* gaseous FeH2(CO)2⁻, doublet, anion of: dicarbonyldihydridoiron: ωB97X-D3(BJ) Hirshfeld charge on the Fe atom -0.14 e, Hirshfeld charge on each H atom -0.17 e, Hirshfeld charge on each carbonyl ligand -0.26 e, Hirshfeld spin population on the Fe atom 1.42, Hirshfeld spin population on each H atom -0.02, Hirshfeld spin population on each carbonyl ligand -0.19
* gaseous FeF2(CO)2⁻, quartet, anion of: dicarbonyldifluoroiron: ωB97X-D3(BJ) (remark: a ground state's spin is unsure) Hirshfeld charge on the Fe atom 0.15 e, Hirshfeld charge on each F atom -0.43 e, Hirshfeld charge on each carbonyl ligand -0.14 e, Hirshfeld spin population on the Fe atom 3.18, Hirshfeld spin population on each F atom 0.11, Hirshfeld spin population on each carbonyl ligand -0.20
* gaseous Fe(acac), name: (acetylacetonato)iron: ωB97X-D3(BJ) (remark: a ground state's spin is unsure) Hirshfeld charge on the Fe atom 0.19 e, Hirshfeld charge on the acetylacetonato ligand -0.19 e, Hirshfeld spin population on the Fe atom 4.74, Hirshfeld spin population on the acetylacetonato ligand 0.26
* gaseous FeF(CO)⁺, quintet, cation of: carbonylfluoroiron: ωB97X-D3(BJ) Hirshfeld charge on the Fe atom 0.87 e, Hirshfeld charge on the F atom -0.21 e, Hirshfeld charge on the carbonyl ligand 0.34 e, Hirshfeld spin population on the Fe atom 3.72, Hirshfeld spin population on the F atom 0.23, Hirshfeld spin population on the carbonyl ligand 0.05
* gaseous FeI2(CO)4, name: tetracarbonyldiiodoiron: ωB97X-D3(BJ) Hirshfeld charge on the Fe atom -0.06 e, Hirshfeld charge on each I atom -0.17 e, Hirshfeld charge on each carbonyl ligand 0.10 e
* gaseous Fe(CO)4(PH3)⁻, doublet, in loosely held pieces, anion of: tetracarbonyl(phosphine)iron: ωB97X-D3(BJ) Hirshfeld charge on the Fe atom -0.15 e, Hirshfeld spin population on the Fe atom 0.83
* gaseous FeO(OH)2, name: dihydroxooxoiron: ωB97X-D3(BJ) Hirshfeld charge on the Fe atom 0.64 e, Hirshfeld charge on the lone O on the central Fe -0.29 e, Hirshfeld charge on each hydroxo ligand -0.17 e, Hirshfeld spin population on the Fe atom 3.13, Hirshfeld spin population on the lone O on the central Fe 0.55, Hirshfeld spin population on each hydroxo ligand 0.16
* gaseous FeH(CO)4⁺, singlet, cation of: tetracarbonylhydridoiron: ωB97X-D3(BJ) Hirshfeld charge on the Fe atom 0.19 e, Hirshfeld charge on the H atom -0.01 e, least positive Hirshfeld charge on one carbonyl ligand 0.19 e, most positive Hirshfeld charge on one carbonyl ligand 0.21 e
* gaseous FeCp2⁻, quartet, anion of: bis(cyclopentadienyl)iron: ωB97X-D3(BJ) (remark: the ion is at best metastable) Hirshfeld charge on the Fe atom 0.11 e, Hirshfeld charge on each cyclopentadienyl ligand -0.56 e, Hirshfeld spin population on the Fe atom 2.77, Hirshfeld spin population on each cyclopentadienyl ligand 0.11
* gaseous FeF(CO)4⁻, singlet, anion of: tetracarbonylfluoroiron: ωB97X-D3(BJ) Hirshfeld charge on the Fe atom -0.11 e, Hirshfeld charge on the F atom -0.39 e, least positive Hirshfeld charge on one carbonyl ligand -0.13 e, most positive Hirshfeld charge on one carbonyl ligand -0.12 e
* gaseous FeCpCl⁺, quartet, cation of: chloro(cyclopentadienyl)iron: ωB97X-D3(BJ) (remark: a ground state's spin is unsure) Hirshfeld charge on the Fe atom 0.51 e, Hirshfeld charge on the cyclopentadienyl ligand 0.62 e, Hirshfeld charge on the Cl atom -0.12 e, Hirshfeld spin population on the Fe atom 3.26, Hirshfeld spin population on the cyclopentadienyl ligand -0.45, Hirshfeld spin population on the Cl atom 0.18
* gaseous FeH2(CO)⁺, quartet, rearranged, cation of: carbonyldihydridoiron: ωB97X-D3(BJ) Hirshfeld charge on the Fe atom 0.59 e, Hirshfeld charge on each H atom 0.10 e, Hirshfeld spin population on the Fe atom 3.00, Hirshfeld spin population on each H atom 0.01
* gaseous Fe(dmbd)⁻, sextet, anion of: (2,3-dimethylbutadiene)iron: ωB97X-D3(BJ) (remark: a ground state's spin is unsure; the ion may have a lower form) Hirshfeld charge on the Fe atom -0.17 e, Hirshfeld charge on the 2,3-dimethylbutadiene ligand -0.84 e, Hirshfeld spin population on the Fe atom 4.51, Hirshfeld spin population on the 2,3-dimethylbutadiene ligand 0.49
* gaseous Fe(CO)5⁺, doublet, cation of: pentacarbonyliron: ωB97X-D3(BJ) Hirshfeld charge on the Fe atom 0.08 e, least positive Hirshfeld charge on one carbonyl ligand 0.16 e, most positive Hirshfeld charge on one carbonyl ligand 0.19 e, Hirshfeld spin population on the Fe atom 0.88, lowest Hirshfeld spin population on one carbonyl ligand 0.01, highest Hirshfeld spin population on one carbonyl ligand 0.03
* gaseous Fe(iPr-amd)⁺, quintet, cation of: (N,N'-diisopropylacetamidinato)iron: ωB97X-D3(BJ) Hirshfeld charge on the Fe atom 0.71 e, Hirshfeld charge on the N,N'-diisopropylacetamidinato ligand 0.29 e, Hirshfeld spin population on the Fe atom 3.61, Hirshfeld spin population on the N,N'-diisopropylacetamidinato ligand 0.39
* gaseous FeCp(CO)2⁻, singlet, anion of: dicarbonyl(cyclopentadienyl)iron: ωB97X-D3(BJ) Hirshfeld charge on the Fe atom -0.11 e, Hirshfeld charge on the cyclopentadienyl ligand -0.33 e, Hirshfeld charge on each carbonyl ligand -0.28 e